Calculated properties

Compound, System, Theory, Remark, ¹⁷O quadrupolar coupling constant C_Q [MHz], Electric-field-gradient (EFG) asymmetry η
InGaZnO4 (amorphous), "O atom (bonded to 2 In, 1 Ga and 1 Zn; 2.49 Å from the defect) at an O vacancy holding two H (charge 0; as two H on metals; the missing O was bonded to 2 In, 1 Ga and 1 Zn; nearest metals Ga at 2.1 Å, In at 2.2 Å, Zn at 2.3 Å, In at 2.5 Å and Zn at 3.2 Å)", r2SCAN, such values missed their lab check; a learned potential made the glass, -2.54, 0.37